Within optB88-vdW//rev-vdW-DF2, cyclo-CH(CH2CH3)CH2CH2CH2CH2_ads at the Co/Si-terminated CoSi2(110) surface (remark: the same calculation in rev-vdW-DF2 missed its lab check on binding energies) is found to have a Gibbs adsorption energy within the harmonic approximation at 200 °C and 10 Pa of 0.47 eV, a Gibbs adsorption energy within the harmonic approximation at 300 °C and 10 Pa of 0.73 eV and a Gibbs adsorption energy within the harmonic approximation at 400 °C and 10 Pa of 0.99 eV. Within ωB97M-V/SMD//B3LYP-D4, the aqueous cleavage of the Si-N bond of Si(NH2)(OH)2-NH2 (a cluster model of silicon nitride) by F⁻ (3 further explicit waters, etchant at 1 mol/L, associative path) (remark: this method missed its lab check; ωB97M-V's Si-N barriers are far below those from measured etch rates) is found to have a contribution of the gas-phase electronic energy to Δ‡G at T = 25 °C of -78.7 kJ/mol, an implicit solvation contribution to the free energy barrier at 25 °C of 58.4 kJ/mol, a zero-point correction to the Gibbs free energy barrier at 25 °C of 18.1 kJ/mol, a thermal enthalpy contribution to the Gibbs free energy of activation at 25 °C of -7.1 kJ/mol and an activation entropy term −TΔS‡ at 25 °C of 67.9 kJ/mol.